Task: estimate the r²SCAN result for NaFeS2 [Pna21].
Answer: magnetization M 0.00 μB per atom

Q: What does r²SCAN give for monoclinic AgScV2Te4 [P21/m]?
A: The atomic volume is 25.6 Å3/atom.